Calculated properties

r2SCAN meta-GGA gives AuInSb2 [P4mm] (remark: doubtful) an avg. Fermi velocity vF of 9.186 10⁵ m/s.